* CrSb$_{2}$S$_{6}$ (C2/m, No. 12): r2SCAN+rVV10 layer strain when freed 0.0 %, layer spacing in the crystal 5.85 Å, shortest contact between layers 3.52 Å
* SrRhB (P4/nmm, No. 129): r2SCAN+rVV10 layer strain when freed -0.5 %, layer spacing in the crystal 8.78 Å, shortest contact between layers 4.59 Å
* Hf$_{2}$AsSe$_{2}$ (R$\bar{3}$m, No. 166): r2SCAN+rVV10 layer strain when freed 0.0 %, layer spacing in the crystal 9.32 Å, shortest contact between layers 3.74 Å
* Mg$_{3}$FeCl$_{8}$ (C2/m, No. 12): r2SCAN+U+rVV10 layer strain when freed 0.0 %, layer spacing in the crystal 5.84 Å, shortest contact between layers 3.73 Å
* ZrHTeI (R3m, No. 160): r2SCAN+rVV10 layer strain when freed 0.0 %, layer spacing in the crystal 7.48 Å, shortest contact between layers 4.10 Å
* NiTeSe (P3m1, No. 156): r2SCAN+rVV10 layer strain when freed -2.6 %, layer spacing in the crystal 5.09 Å, shortest contact between layers 3.34 Å
* Mg$_{2}$In$_{2}$SeS$_{4}$ (P$\bar{3}$m1, No. 164): r2SCAN+rVV10 layer strain when freed -0.2 %, layer spacing in the crystal 15.75 Å, shortest contact between layers 3.77 Å
* Ba$_{8}$IrPt$_{3}$ (R$\bar{3}$m, No. 166): r2SCAN+rVV10 layer strain when freed 0.0 %, layer spacing in the crystal 7.32 Å, shortest contact between layers 4.78 Å